Within r²SCAN, H3O5LiS (space group Pna2_1, orthorhombic) is found to have a ΔE_f of -1.5 eV/atom.
Within r2SCAN+rVV10, Mg3NTe2 (space group P4/nmm, tetragonal) is found to have a computed E_g^dir of 1.30 eV.
Within r2SCAN+U, VCuLi2O4 (space group Pmn2_1, orthorhombic) is found to have a crystallographic density D_x of 3.70 g/cm3 and an energy relative to competing phases of 21 meV per atom.
Within r2SCAN+D4, GeBi2Se (space group I4/mmm, tetragonal) is found to have a ΔE_f of 0.1 eV/atom.